First-principles data

cubic potassium hexafluorosilicate, under biaxial strain of +3% in the (001) plane | r2SCAN | lowest optical phonon at the zone centre (negative if imaginary) 44.37 cm⁻¹ | mean electronic relative permittivity 1.837 | long-wavelength refractive index (mean over directions) 1.355 | birefringence (extraordinary less ordinary index) -0.003; vs expt.: unstrained K2SiF6 (I1_1 type, Fm-3m): refractive index = 1.3391 (at 589 nm)
3R delafossite CuYO2, +0.5% uniaxial deformation along [0001] | PBE | lowest optical phonon at the zone centre (negative if imaginary) 121.1 cm⁻¹
D022 tantalum trialuminide (I4/mmm, tetragonal) | PET-OMat-S (machine-learned potential) | lowest optical phonon at the zone centre (negative if imaginary) 167.3 cm⁻¹
Ga2In3ScP6 (Cm, monoclinic) | PET-OMAD-S+D3(BJ) (machine-learned potential) | lowest optical phonon at the zone centre (negative if imaginary) 35.49 cm⁻¹
MgPb2SSe2 (P-3m1) | r2SCAN | lowest optical phonon at the zone centre (negative if imaginary) 45.78 cm⁻¹
AlBe2N2Cl (P-6m2, hexagonal) | PBE | lowest optical phonon at the zone centre (negative if imaginary) -132.7 cm⁻¹ | mean electronic relative permittivity 5.106 | long-wavelength refractive index (mean over directions) 2.260 | birefringence (extraordinary less ordinary index) 0.105
Mg2Sn (magnesium stannide) (Fm-3m, cubic), using the Mg2Pb cell parameters | PBE | lowest optical phonon at the zone centre (negative if imaginary) 168.9 cm⁻¹
GeBi4Te7 (P-3m1), at 4 GPa | r2SCAN+rVV10 | lowest optical phonon at the zone centre (negative if imaginary) 22.12 cm⁻¹
SnNbPb2O6 (P4/mmm, tetragonal) | MACE-MPA-0 (machine-learned potential) | lowest optical phonon at the zone centre (negative if imaginary) -83.15 cm⁻¹
ZrCe2Se6 (P-3m1, trigonal) | LDA | lowest optical phonon at the zone centre (negative if imaginary) 29.51 cm⁻¹
CrTiN2 (P3m1, trigonal) | PET-OMat-S (machine-learned potential) | lowest optical phonon at the zone centre (negative if imaginary) 140.1 cm⁻¹
Al3GaZn2O8 (R-3m, rhombohedral), using the Zn2InAl3O8 cell parameters | PBEsol | lowest optical phonon at the zone centre (negative if imaginary) 165.3 cm⁻¹ | mean electronic relative permittivity 3.753 | long-wavelength refractive index (mean over directions) 1.937 | birefringence (extraordinary less ordinary index) 0.058
Ge3Si3N8 (P-6, hexagonal), +2% biaxial strain parallel to (0001), zero out-of-plane strain | PBE | lowest optical phonon at the zone centre (negative if imaginary) 137.9 cm⁻¹
La2O2Te (lanthanum oxytelluride) (I4/mmm, tetragonal), under biaxial strain of +1% in the (001) plane | PBE | lowest optical phonon at the zone centre (negative if imaginary) 62.51 cm⁻¹ | mean electronic relative permittivity 7.029
Al2CaC2 (P2/m, monoclinic) | WC | lowest optical phonon at the zone centre (negative if imaginary) 158.5 cm⁻¹
Cd2BeS2Se (P3m1, trigonal) | PBE | lowest optical phonon at the zone centre (negative if imaginary) 36.18 cm⁻¹ | mean electronic relative permittivity 6.176 | long-wavelength refractive index (mean over directions) 2.485
Na2Mg3P2S (P4/mmm, tetragonal) | PBEsol | lowest optical phonon at the zone centre (negative if imaginary) 90.70 cm⁻¹
NaLaZr2O6 (Amm2) | MACE-MPA-0 (machine-learned potential) | lowest optical phonon at the zone centre (negative if imaginary) -60.98 cm⁻¹
TaZr2TiSi4 (Pmm2, orthorhombic) | PET-OMat-S (machine-learned potential) | lowest optical phonon at the zone centre (negative if imaginary) -63.65 cm⁻¹
In4P2AsSb (R3m, rhombohedral) | MACE-MPA-0+D3(BJ) (machine-learned potential) | lowest optical phonon at the zone centre (negative if imaginary) 29.36 cm⁻¹
MoW (Cmmm, orthorhombic) | PET-MAD-S 1.6 (machine-learned potential) | lowest optical phonon at the zone centre (negative if imaginary) 128.5 cm⁻¹
Hg2Mg2TeSe3 (R3m, rhombohedral) | PET-OMat-S (machine-learned potential) | lowest optical phonon at the zone centre (negative if imaginary) 18.45 cm⁻¹
HfSiC2 (P3m1, trigonal) | r2SCAN | lowest optical phonon at the zone centre (negative if imaginary) 37.84 cm⁻¹
OsMg2H6 (Fm-3m, cubic), under biaxial strain of +1% in the (111) plane | PBEsol | lowest optical phonon at the zone centre (negative if imaginary) 169.1 cm⁻¹